Al₅N₄ (space group R3̄m, No. 166) by r2SCAN+D3(BJ)-ATM => density of states N(E) averaged over approximately EF ± 0.2 eV 0.039 states/eV per atom
FeNbO4 (space group Cmmm) by MACE-MPA-0 (machine-learned potential) (remark: not the ground state) => G_VRH 85.90 GPa, modulus of elasticity (Hill average) 225.0 GPa, Hill-averaged Poisson ratio 0.310, speed of sound (longitudinal, polycrystalline) 7.816 km/s, S-wave velocity of the polycrystalline material 4.104 km/s, ΘD (elastic) 604.6 K
ScHfZnCd (space group P4mm, No. 99), lattice fixed to that of ScHfZnIn by r2SCAN meta-GGA => basal-plane resistivity scaling figure of merit (ρ0λ) 17.05 10⁻¹⁶ Ω m², ρλ product along [001] 15.46 10⁻¹⁶ Ω m²
Na₂PH (space group I4mm, No. 107) by DFT-LDA => average volume per atom 19 Å³/atom